First-principles data

crystal & symmetry & theory & volume [Å³/atom] \\
\hline
B2 MoW & Pm$\bar{3}$m, no. 221 & r2SCAN & 15.8 \\